Computed values

1. amorphous-phase InGaZnO4, O atom (bonded to 1 In and 3 Zn; 3.61 Å from the defect) at an O vacancy holding one H (charge -1; as H on metal; the missing O was bonded to 2 Ga and 1 Zn; nearest metals Ga at 1.6 Å, Zn at 1.6 Å, Ga at 1.9 Å, Zn at 3.6 Å and Ga at 3.8 Å): LAK on r²SCAN geometries (remark: such values missed their lab check; a learned potential made the glass; metals trap two of the electrons, and in HSE06 such forms are almost never as stable as charge +1; includes a lasting rearrangement of the glass) quadrupole coupling C_Q of ¹⁷O 0.73 MHz